First-principles data

- SnCuAg2 (P21/m), (010) surface, 9.1 Å film: PET-OMAD-S (machine-learned potential) surface energy per unit area 0.85 J/m^2
- ordered Ga0.5Al0.5P (P-4m2), (100) surface, 17.5 Å film: PBEsol (remark: doubtful: it includes the strain energy of another functional's geometry) surface energy per unit area 0.94 J/m^2
- Sn5GeSi6P12, two-dimensional structure: PBE0@PBE computed energy gap 2.73 eV
- delta′-dititanium nitride, (001) surface, 6.7 Å film: PBE electronic density of states near the Fermi level (within about 0.2 eV) 0.716 states/eV per atom
- demicheleite-(I) (bismuth sulfoiodide), Cl_I center, 1 in 8: rev-vdW-DF2 computed largest gap near E_F 1.607 eV, computed E_LUMO − E_HOMO 1.607 eV [experimental value: undoped BiSI (Pnma): optical gap = 1.58 eV (light polarised E perpendicular to c)]
- InCuSSe (Cc): PET-OMat-S (machine-learned potential) V/N 23.5 Å³ per atom
- SnS2 (I-42d), (110) surface, 5.7 Å film: LDA CBM depth below vacuum 4.32 eV [experimental value: SnS2 (P-3m1): electron affinity = 4.16 eV (single crystal, 300 K, slight surface contamination, possible band bending, XPS and IPES)]
- MoW2Si6 (C222), W_Mo⁰ center, 36-atom cell, from the pure elements: PBE (remark: doubtful: it includes the strain energy of another functional's geometry) formation energy 0.50 eV
- CrCS (Pmn21), neutral C vacancy, 24-atom cell: PBEsol electronic density of states near the Fermi level (within about 0.4 eV) 0.660 states/eV per atom
- NaInS2 (R-3m), Se substituting for S, 1 in 14: HSE06@PBE computed largest gap near E_F 2.659 eV, computed E_LUMO − E_HOMO 2.659 eV [experimental value: undoped NaInS2 (R-3m): band gap = 2.3 eV]
- chalcopyrite zinc germanium phosphide (I-42d), (110) surface, 3.8 Å film: PBE VBM depth below vacuum 5.66 eV
- BiSb3Se3Te3 (Cm), two-dimensional structure, 1 layer: PBE+D3(BJ) (remark: doubtful) orientationally averaged effective hole mass (harmonic average) 0.489 m₀
- wurtzite aluminum antimonide (P63mc), (10-10) surface, 15.0 Å film: PBE0@PBE CBM depth below vacuum 3.30 eV [experimental value: AlSb (zincblende, F-43m): electron affinity = 3.65 eV]
- AlBNAs (P1), Va_N⁰ center, 36-atom cell, from the pure elements: r2SCAN (remark: doubtful: it includes the strain energy of another functional's geometry) formation energy 3.42 eV
- Hf3C2N (I4/mmm), (001) surface, 13.7 Å film: LDA (VWN) (remark: doubtful: it includes the strain energy of another functional's geometry) surface energy per unit area 2.15 J/m^2
- HfSn2S5Se (Cm): r²SCAN+D3(BJ) a-axis length 13.47 Å, cell parameter along the b axis 3.667 Å, cell parameter along the c axis 8.901 Å, ρ_calc 5.139 g/cc, mean NN distance 2.560 Å, β angle of the conventional unit cell 105.7 °